Calculated properties

KLaHf2O6 [P4/mmm] / DFT (PBEsol) / volume 14 Å³/atom
ScAg2 [I4/mmm] / PET-OMAD-S (machine-learned potential) / volume 18 Å³/atom